At the r2SCAN with spin–orbit coupling level, electrons in ZnAl2O4 spinel (Fd-3m) shows a thermopower at 600 K for a doping level of 1e+18 cm⁻³ of -457 μV/K, a thermopower at 600 K for a doping level of 1e+19 cm⁻³ of -263 μV/K and a thermopower at 600 K for a doping level of 1e+20 cm⁻³ of -100 μV/K.
According to HSE06 with spin–orbit coupling, negative charge carriers (e⁻) in InGeS3 (P-31m) has a thermopower at 600 K for a doping level of 1e+18 cm⁻³ of -383 μV/K, a thermopower at 600 K for a doping level of 1e+19 cm⁻³ of -195 μV/K and a thermopower at 600 K for a doping level of 1e+20 cm⁻³ of -63 μV/K.
At the r2SCAN with spin–orbit coupling level, negative charge carriers (e⁻) in SbTeSe (C2/m) (remark: The undoped crystal's own electrons and holes change the coefficient by 10 μV/K or more up to 10¹⁹ per cm³ at 300 K, up to 10²⁰ at 600 K and up to 10²⁰ at 900 K, and the second set's often at heavier doping and lower temperature too. Those values, of which some even have their sign reversed, hang on the overlap, and on giving electrons and holes the same relaxation time. r2SCAN can close a real gap. HSE06 gives these bands a gap of 0.21 eV) shows a thermopower at 600 K for a doping level of 1e+18 cm⁻³ of 2 μV/K, a thermopower at 600 K for a doping level of 1e+19 cm⁻³ of -21 μV/K, a thermopower at 600 K for a doping level of 1e+20 cm⁻³ of -112 μV/K and a thermopower at 600 K for a doping level of 1e+21 cm⁻³ of -66 μV/K.
According to HSE06 with spin–orbit coupling, negative charge carriers (e⁻) in AlLaGe (I41md) has a thermopower at 600 K for a doping level of 1e+18 cm⁻³ of 4 μV/K, a thermopower at 600 K for a doping level of 1e+19 cm⁻³ of 1 μV/K, a thermopower at 600 K for a doping level of 1e+20 cm⁻³ of -24 μV/K and a thermopower at 600 K for a doping level of 1e+21 cm⁻³ of -76 μV/K.
At the r2SCAN with spin–orbit coupling level, electrons in CdZn4Te4Se (Imm2) shows a thermopower at 600 K for a doping level of 1e+18 cm⁻³ of -308 μV/K, a thermopower at 600 K for a doping level of 1e+19 cm⁻³ of -135 μV/K and a thermopower at 600 K for a doping level of 1e+20 cm⁻³ of -56 μV/K.
At the HSE06 with spin–orbit coupling level, holes in ZnAlON (Pmc21) shows a thermopower at 600 K for a doping level of 1e+18 cm⁻³ of 705 μV/K, a thermopower at 600 K for a doping level of 1e+19 cm⁻³ of 507 μV/K, a thermopower at 600 K for a doping level of 1e+20 cm⁻³ of 312 μV/K and a thermopower at 600 K for a doping level of 1e+21 cm⁻³ of 134 μV/K.
According to HSE06 with spin–orbit coupling, negative charge carriers (e⁻) in Ba4RbSb3O (I4/mcm) has a thermopower at 600 K for a doping level of 1e+18 cm⁻³ of -740 μV/K, a thermopower at 600 K for a doping level of 1e+19 cm⁻³ of -542 μV/K, a thermopower at 600 K for a doping level of 1e+20 cm⁻³ of -342 μV/K and a thermopower at 600 K for a doping level of 1e+21 cm⁻³ of -134 μV/K.
According to HSE06 hybrid DFT, holes in Ho2O2S (P-3m1) has a thermopower at 600 K for a doping level of 1e+18 cm⁻³ of 687 μV/K, a thermopower at 600 K for a doping level of 1e+19 cm⁻³ of 489 μV/K, a thermopower at 600 K for a doping level of 1e+20 cm⁻³ of 292 μV/K and a thermopower at 600 K for a doping level of 1e+21 cm⁻³ of 105 μV/K.